rev-vdW-DF2//r²SCAN+rVV10 run on β-Si₃N₄ (0001) surface with NH₂ and NH densities of 6.0 and 6.0 nm⁻², respectively, reaction N-H* + AlEt3 → N-AlEt2* + C2H6 (first ligand exchange), in-plane supercell area 1.50 nm² (remark: not checked against measurements) finished: adsorption energy of the reactant before it reacts (negative values mean binding) = -1.42 eV, reaction energy ΔE, separated reactants → separated products = -1.32 eV, ΔE_rxn from the separated reactants to the separated products, at the most favourable site found = -1.81 eV, reaction energy from separated reactants to adsorbed products, before desorption = -1.56 eV, energy of desorption of the gaseous product = 0.25 eV
r²SCAN+rVV10 run on clean Si₀.₅Ge₀.₅(001) surface with (2×1) periodicity, reaction GeH4(g) → GeH3* + H* (dissociative adsorption) at the two atoms of one dimer (bare Si and bare Si), in-plane supercell area 2.46 nm² (remark: not checked against measurements; one random arrangement of the alloy) finished: adsorption energy of the reactant before it reacts (negative values mean binding) = -0.39 eV, reaction energy ΔE, separated reactants → product = -2.34 eV
rev-vdW-DF2//r²SCAN+rVV10 run on hydroxylated m-HfO₂(001) with 7.6 bridging OH groups per nm², reaction O-H* + AlMe2Cl → O-AlMeCl* + CH4 (first ligand exchange), in-plane supercell area 1.06 nm² (remark: not checked against measurements) finished: adsorption energy of the reactant before it reacts (negative values mean binding) = -1.92 eV, reaction energy ΔE, separated reactants → separated products = -3.56 eV, reaction energy from separated reactants to adsorbed products, before desorption = -3.77 eV, energy of desorption of the gaseous product = 0.20 eV
r²SCAN+rVV10 run on H-terminated Si(110), reaction GeH2(g) + H* → GeH3* (insertion in a surface bond) at a surface Si atom, in-plane supercell area 1.25 nm² (remark: not checked against measurements) finished: adsorption energy of the reactant before it reacts (negative values mean binding) = -0.92 eV, reaction energy ΔE, separated reactants → product = -2.19 eV
ωB97M-V//r²SCAN+rVV10 run on α-quartz SiO₂(0001) with 9.7 geminal OH groups per nm², etch step (*O)Si(OH)3 + HCOOH(g) → *OH + Si(OCHO)(OH)3(g) (HCOOH breaking the last Si-O back bond; once the site has reacted with 1 H2O), 1.44 nm² slab cell (remark: not checked against measurements) finished: ΔE_ads before reaction (negative if bound) = -0.69 eV, overall reaction energy, separated reactants to separated products = 0.99 eV, reaction energy from the separated reactants to the adsorbed products, before desorption = -0.16 eV, ΔE_des of the gaseous product = 1.15 eV
ωB97M-V//r²SCAN+rVV10 run on otherwise H-covered (112̄0) surface of 4H-SiC, reaction H(g) + CH3* → CH2* + H2(g) (abstraction by a radical) at a surface Si atom, co-adsorbed H on an adjacent C, slab supercell with 1.07 nm² surface area per side (remark: not checked against measurements) finished: adsorption energy of the reactant before it reacts (negative values mean binding) = 0.01 eV, reaction energy ΔE, separated reactants → separated products = -0.10 eV
RPBE//r²SCAN+rVV10 run on bare a-InGaZnO₄, etch step CF3I(g) → CF3 (on 1 O) + I (on 2 Zn) (CF3I breaking its C-I bond), A_cell = 1.16 nm² (remark: not checked against measurements; one patch of a glass that a learned potential made) finished: ΔE_ads prior to reaction (< 0 when bound) = -0.20 eV, ΔE (separated reactants → product) = -1.94 eV
HSE06-D3(BJ)//r²SCAN+rVV10 run on (101̄0) face of GaN with one F adsorbed on each topmost Ga site and one H on each topmost N site, etch step *NH + HBr(g) → Br (on 1 Ga) + *NH-H (HBr splitting its H-Br bond), A_cell = 0.99 nm² (remark: not checked against measurements) finished: ΔE_ads prior to reaction (< 0 when bound) = -0.51 eV, ΔE (separated reactants → product) = 0.83 eV